PdInSb (space group Fmmm) | HSE06 hybrid DFT | electronic DOS in a window of about ±0.2 eV centered on the Fermi energy 0.318 states/eV per atom
MgRhNiIn (space group F-43m) | DFT (PBEsol) (remark: without LO-TO splitting) | highest Γ-point phonon frequency 286 cm^-1
CaPdCu4 (space group F-43m), in the CaPdAg4 lattice | HISS | calculated band gap Eg 0.00 eV
Sr2LaRuO6 (space group P-1) | r2SCAN meta-GGA (remark: not the ground state; without LO-TO splitting) | highest Γ-point phonon frequency 728 cm^-1
cubic CaZrF6 (space group Fm-3m), +0.8% biaxial strain in the (001) plane | r2SCAN meta-GGA | calculated smallest valence-to-conduction band gap at the same k-point 7.633 eV
Y2SiS (space group R-3m) | HSE06 hybrid DFT | elastic stiffness constant C13 48.29 GPa | elastic stiffness constant C33 130.5 GPa | elastic stiffness constant C44 64.63 GPa | isotropic Poisson ratio (VRH) 0.238 | speed of sound (longitudinal, polycrystalline) 5.633 km/s | shear sound speed (polycrystalline) 3.302 km/s
Rb2CaMgF6 (space group Fm-3m) | r2SCAN+D3(BJ) | minimum optical phonon frequency ω_min at the Γ point (imaginary modes negative) 85.95 cm^-1 | one-third of the trace of the high-frequency dielectric tensor 2.130 | directionally averaged long-wavelength refractive index 1.460 | optical birefringence (extraordinary minus ordinary) 0.000
Cs3TeO4F (space group P-43m), (111) biaxial strain, ε = -1.5% | rMS-RPBEl | strain energy Es 1.554 meV/atom | average in-plane stress (σxx + σyy)/2 (tensile > 0) -0.460 GPa
InGa4As4Sb (space group R3m) | HSE06 hybrid DFT | calculated band gap Eg 0.00 eV
LaHf3 (space group P-6m2) | HSEsol | volume per atom 24.6 Å³ per atom
PtNi3O6 (space group R3) | r2SCAN meta-GGA | length of lattice vector a 4.992 angstrom | lattice parameter c 13.49 angstrom | crystal density 7.997 g/cm3 | average distance from each atom to its closest neighbor 1.929 angstrom
ZrPtIn (space group F-43m) | DFT-LDA | volume per atom 20.9 Å³ per atom
SrNiRuSi2 (space group F222) | vdW-DF-cx | electronic DOS in a window of about ±0.4 eV centered on the Fermi energy 0.442 states/eV per atom
Au3VSe4 (space group P-43m) | r2SCAN meta-GGA | ΔHf -0.28 eV atom⁻¹
MgCu2In2S5 (space group Cm), (010) biaxial strain, ε = +4.5% | HSE03 | volume per atom 23.2 Å³ per atom
NiCu2 (space group I4/mmm), [110] axis strained uniaxially by -2.4% | PET-OMAD-S (machine-learned potential) | strain energy Es 1.609 meV/atom | uniaxial stress σ (positive in tension) -1.869 GPa
LuScS2O6ClF (space group Pm) | SevenNet-0 (machine-learned potential) (remark: doubtful: the cell and its end members may not have kept one structure) | E_mix (ref. Sc2S2O6ClF and Lu2S2O6ClF, both Pm) -9.565 meV/atom
KLaSnF6 (space group P3) | DFT (PBEsol) | bulk modulus K 52 GPa
Y3Zn2Al (space group P4/mmm) | DFT (PBEsol) | minimum optical phonon frequency ω_min at the Γ point (imaginary modes negative) 89.23 cm^-1
AlB2N3 (space group Cmc21), +3% biaxial strain in the (001) plane | DFT (PBEsol) | strain energy Es 27.11 meV/atom | average in-plane stress (σxx + σyy)/2 (tensile > 0) 19.36 GPa
YRuSi (space group P4/nmm) | BEEF-vdW | electronic DOS in a window of about ±0.2 eV centered on the Fermi energy 0.674 states/eV per atom
Sc4InAlN6 (space group C2/m) | PET-OMat-S (machine-learned potential) | minimum optical phonon frequency ω_min at the Γ point (imaginary modes negative) 140.6 cm^-1 | κl,avg (300 K) 6.405 W m⁻¹ K⁻¹ | κl,avg (300 K, no isotope scattering) 6.407 W m⁻¹ K⁻¹
CaZn2SO6 (space group R-3) | MACE-MPA-0+D3(BJ) (machine-learned potential) | bulk modulus K 107 GPa
Sc4P3Se (space group Pm-3m) | DFT (PBEsol) (remark: without LO-TO splitting) | highest Γ-point phonon frequency 322 cm^-1